Ti$_{3}$NiSi$_{4}$ (Pm, no. 6), +1.5% (001) biaxial strain by PET-MAD-S 1.6 (machine-learned potential) -> energy relative to the unstrained structure 4.119 meV/atom, mean in-plane stress σ$_{∥}$ (positive = tensile) 2.902 GPa
TiSiN2O (Cc), +2.4% biaxial strain in the (010) plane, other dimensions held by MACE-MPA-0 (machine-learned potential) -> energy relative to the unstrained structure 12.38 meV/atom, mean in-plane stress σ$_{∥}$ (positive = tensile) 5.586 GPa
Ga7AlP3As5 (Cm), +1.6% biaxial strain in the (001) plane, other dimensions held by PET-OMAD-S+D3(BJ) (machine-learned potential) -> energy relative to the unstrained structure 5.785 meV/atom, mean in-plane stress σ$_{∥}$ (positive = tensile) 2.643 GPa
Sc3TiN4 (Pm-3m), +2% uniaxial strain along [111] by r2SCAN -> energy relative to the unstrained structure 5.905 meV/atom, tension-positive uniaxial stress 8.777 GPa